DFT results

[r²SCAN] PdNi3Ge2 in P3m1: computed bandgap energy = 0.00 eV
[DD-RSH-CAM] high-pressure clinoenstatite (MgSiO3), +2% equibiaxial strain in (100): computed bandgap energy = 8.82 eV [experiment: unstrained MgSiO3 (enstatite, Pbca): band gap 8.8 eV (300 K, normal-incidence specular reflectance)]
[WC] GaFe in Pm-3m: computed bandgap energy = 0.00 eV
[HSE12s] Mg3HgS3Se in Amm2, lattice fixed to that of Cd3HgS3Se: computed bandgap energy = 2.41 eV